Computed values

According to r2SCAN+rVV10, neutral V_Ca in Ca2Ag3AlSn4 [P-4m2, No. 115] (30-atom cell, from the pure elements) has an E_f of 2.91 eV.

According to HSE03, neutral Si_i in La2CoSi [R3m, No. 160] (28-atom cell) has a near-Fermi-level density of states (DOS, window half-width ≈ 0.4 eV) of 0.852 states/eV per atom.

At the TPSS level, As_Ge (site 1 of 2) in strontium digermanide [R-3m, No. 166] (1 in 16) (remark: doubtful: it includes the strain energy of another functional's geometry) shows a substitutional energy of -0.22 eV.

According to HISS, a (001) surface slab of MnGaSn (about 12 Å thick, with Zn for the outermost Sn) (remark: doubtful) has a spin polarization ratio near the Fermi energy of 2.04 %.

According to DFT (PBEsol), neutral V_In in Au3In4 [I-43d, No. 220] (28-atom cell, Au-rich) has an E_f of 0.48 eV.

According to MVS, Nb_Ti in TiAl7 [C2/m, No. 12] (1 in 9) (remark: doubtful) has a near-Fermi-level density of states (DOS, window half-width ≈ 0.4 eV) of 0.438 states/eV per atom.

According to DFT (r2SCAN), Li substituting for Ga (5-fold site) in SrIn4Ga3 [P4/mmm] (1 in 12) has a near-Fermi-level density of states (DOS, window half-width ≈ 0.4 eV) of 0.302 states/eV per atom.

According to rev-vdW-DF2, Ti3Nb2Al2 (0001) [R-3m, No. 166] (13.3 Å film) has a calculated energy gap of 0.00 eV.